Simulation summary

O at the Σ9 (114)[1-10] symmetric tilt grain boundary in bcc Mo, interstitial solute, 2.37×10¹⁴ atoms/cm²
functional: r2SCAN + Landauer transport
remark: this method missed its lab check on pure metals' clean boundaries
ΔRA relative to the clean boundary: 0.108 fΩ m²
area-specific resistance: 0.998 fΩ m²
mean electron reflection probability: 55.1 %
area-normalised Landauer conductance, G/A: 0.5519 ×10¹⁵ S/m²

Σ3 (111)[1-10] symmetric tilt grain boundary of CsCl-structured RuAl with substitutional S on Al sites, solute coverage of 6.49 nm⁻²
functional: PBEsol + Landauer transport
remark: the same calculation in r2SCAN missed its lab check on pure metals' clean boundaries; may not be converged
ΔRA relative to the clean boundary: 0.24 fΩ m²
area-specific resistance: 1.74 fΩ m²
mean electron reflection probability: 70.6 %
area-normalised Landauer conductance, G/A: 0.4065 ×10¹⁵ S/m²